Simulation summary

r2SCAN run on Ag at the Σ5 symmetric tilt grain boundary on the (310) plane with [001] tilt axis in fcc Cu, one solute per 0.81 nm² of GB, occupying the most loosely packed Cu site (remark: this method missed its lab check) finished: segregation energy from a substitutional site in bulk Cu (negative if bound) = -0.79 eV